First-principles data

crystal; symmetry; method; bulk modulus K [GPa]
ScRhGa2; Cmcm; r²SCAN; 125
Ni9Al2Te; P4/mmm; r²SCAN; 189
MnPtSnO6; P42nm, tetragonal; r2SCAN+U; 230
Zr4BN; Imma; r²SCAN; 125
NiSbF; Pmn21, orthorhombic; r²SCAN; 58
Hf6ON2; P-31m; r²SCAN; 189
C9H10EuN3O9; P-1, triclinic; r2SCAN+rVV10; 24
Bi2MnGaO6; P1, triclinic; r2SCAN+U; 103
K3Lu(PO4)2; P21/m, monoclinic; r²SCAN; 51
TiPdGe; Pnma, orthorhombic; r²SCAN; 165
Lu4Os7Ge6; Im-3m; r²SCAN; 188
Ca2Cu2Al3; C2/m; r²SCAN; 64